Computed values

Formula, System, Method, Remark, Result
gas-phase reaction Si(OCH3)3(CH2CH2CH3) + B(OH)(OSiH3)2 → Si(OCH3)2(CH2CH2CH3)(OB(OSiH3)2) + CH3OH, second reactant: a molecular model of boron's hydroxyl; surface modeled: silica, ωB97M-V//ωB97X-D3(BJ), not checked against measurements, "activation enthalpy at 298 K (from separated reactants, singlet path) 79.0 kJ/mol"
"tetragonal P42/nmc phase of ZrO₂ in which yttrium replaces 6.25% of the cations, filling consecutive cation planes normal to the polar phase's b axis one at a time, and 1.56% of the oxygen atoms are removed for charge balance", "Zr₃₀Y₂O₆₃ periodic cell, no epitaxial constraint, relaxed lattice", LDA, -, shortest edge of the pseudocubic cell 5.048 Å; middle edge of the pseudocubic cell 5.050 Å; longest edge of the pseudocubic cell 5.100 Å